Crystal; Space group; System; Theory; Energy of formation [eV per atom]
NbMoC2; P63/mmc; -; r²SCAN; -0.29
Tc4GeSi; P4/mmm; -; GGA-PBEsol; -0.31
Li2HfP2; P-3m1; -; r2SCAN+rVV10; -1.06
PbSb2Te4; R-3m; -; rev-vdW-DF2; -0.20
K2BaPdV2O8; P-1; -; r2SCAN+rVV10; -2.46
Ti5BeSb3; P63/mcm; non-spin-polarized; r2SCAN+rVV10; -0.60
Rb2KTe3; Pbam; -; r2SCAN+rVV10; -0.99
KTlSe; P21/m; -; r2SCAN+rVV10; -0.88